trigonal Hf₃S₄Se₂ in P-3m1, no. 164, As(Se), 1-in-8 replacement by DFT-LDA (remark: doubtful: it includes the strain energy of another functional's geometry) → substitution energy E_sub 2.08 eV